Cr₂CdTe₄ (Fd3̄m, #227) was studied in MACE-MPA-0 (machine-learned potential), where its K_0 equals 51 GPa.
CuAu-ordered Ga₂PAs (P4̄m2, #115) (biaxial ε_∥ = -1%, (001) plane) was studied in WC, where its V/N equals 22 Å3/atom.
CuSnPbSe₃ (P2₁/m, #11) was studied in HSE, where its average DOS within approximately ±0.4 eV of the Fermi level equals 0.293 states/eV per atom.
Mo₈Al (I4/mmm, #139) was studied in GGA-PBEsol, where its V/N equals 15 Å3/atom.
Al₈Sb₇As (Fmm2, #42) was studied in GGA-PBEsol (remark: doubtful), where its direction-averaged optical dielectric constant equals 11.80 and its orientationally averaged refractive index in the long-wavelength limit equals 3.435.
GeSiO₃ (Pm3̄m, #221) was studied in GGA-PBEsol, where its 50th-percentile optical transition energy equals 5.815 eV.
Mn8Te3Se5 (Cm) (on the lattice of Zn8Te3Se5) was studied in rVV10, where its mean nearest-neighbour distance equals 2.526 angstrom and its mean radius of the first coordination shell around the manganese site equals 2.660 angstrom.
Within HSE, GaInP₂ (P3m1, #156) (biaxial ε_∥ = +1.5%, (0001) plane) is found to have a calculated direct gap E_g,dir of 1.135 eV and a harmonic average of the effective mass of holes over crystal directions of 0.269 m0. Measurements on unstrained Ga0.5In0.5P (alloy, F-43m) find a band gap of 1.85 eV (direct).
Co₃CuRu₃ (R3m, #160) was studied in GGA-PBEsol, where its magnetic moment per atom equals 0.5 μB/atom.
BiNiAu₆ (P4/mmm, #123) (with the lattice vectors of Pd₆NiBi) was studied in GGA-PBEsol, where its average DOS within approximately ±0.2 eV of the Fermi level equals 0.358 states/eV per atom, its isotropic shear modulus μ (Hill approximation) equals 35.67 GPa, its Young's modulus (Voigt–Reuss–Hill average) equals 103.0 GPa, its elastic constant C11 equals 327.7 GPa, its elastic constant C12 equals 290.3 GPa and its elastic constant C13 equals 293.5 GPa.
AgCrTeF2 (P4/mmm) (spins parallel) was studied in r²SCAN, where its magnetic moment per atom equals 0.7 μB/atom.
Within GGA-PBEsol, MgBe2S3 (Cc) is found to have a strong-absorption edge at α = 10 × 10⁴ cm⁻¹ of 4.627 eV, a reflectivity at 589 nm of 17.50 %, a n at 589 nm of 2.438, an optical constant k at λ = 589 nm of 0.000, a n at 193 nm of 3.324 and an optical constant k at λ = 193 nm of 2.254.
silica (I4₁/amd, #141) (uniaxial strain ∥ [100]: +1%, transverse dimensions constant) was studied in MACE-MPA-0 (machine-learned potential), where its total energy per atom referenced to zero strain equals 0.953 meV atom⁻¹ and its uniaxial stress (tension positive) equals 1.496 GPa.
HfZrMg₂N₄ (P2/m, #10) was studied in r²SCAN, where its average nearest-neighbor distance at the 6-coordinate Hf site equals 2.200 angstrom.
PoBiBr (P3m1, #156) was studied in vdW-DF-cx, where its elastic constant C33 equals 42.85 GPa, its elastic constant C44 equals 21.67 GPa and its ν_VRH equals 0.286.
Within LDA, ZrRu2N (P4/nmm) is found to have a magnetic moment per atom of 0.0 μB/atom.
C₁₈H₁₆S₂ (P2₁/c, #14) was studied in HSE06+D3(BJ), where its electron band mass equals 2.66 m0.
MgSn3O4 (P4mm) was studied in rev-vdW-DF2 (remark: doubtful: the cell is unstable against strain in DFT), where its elastic constant C11 equals 100.7 GPa, its elastic constant C12 equals 75.82 GPa, its elastic constant C13 equals 10.78 GPa, its elastic constant C33 equals 18.78 GPa and its elastic constant C44 equals -7.21 GPa.
IrCo2Ni2Si10 (R3m) (at 3 GPa) was studied in PET-MAD-S 1.6 (machine-learned potential), where its V/N equals 13 Å3/atom.
C₆H₁₈Si₂Se (C2/c, #15) was studied in rVV10, where its electron band mass equals 0.49 m0.
Within r²SCAN, Zn₄CuCaBaGe₃ (P4̄m2, #115) is found to have a V/N of 20 Å3/atom.
Sn3S2Se2Te2 (P-3m1) (P3m1 order with 17% unlike pairs) was studied in HSE06+D3(BJ), where its average DOS within approximately ±0.4 eV of the Fermi level equals 0.158 states/eV per atom.
CrB-type YGe was studied in r²SCAN, where its isotropic aggregate V_S equals 3.139 km/s and its θ_D from the mean sound velocity equals 365.1 K.
A15 Cr3Rh (Pm-3n) (+1.5% shear strain between [110] and [001]) was studied in GGA-PBEsol, where its average DOS within approximately ±0.2 eV of the Fermi level equals 1.584 states/eV per atom, its total energy per atom referenced to zero strain equals 0.697 meV atom⁻¹ and its shear stress equals 1.222 GPa.